Crystal & Symmetry & Theory & Number density of carriers of each sign without doping at 300 K [cm^-3] \\
\hline
tetragonal AsBa4BiO & I4mm & HSE06 + SOC & 6e+12 \\